Calculations on As2BiSbSe2Te4 (No. 6) with DFT (LDA) (remark: doubtful: it includes the strain energy of another functional's geometry) yield an alloy formation enthalpy from the R3m parent compounds Bi3SbSe2Te4 and As3SbSe2Te4 of 22.97 meV atom⁻¹.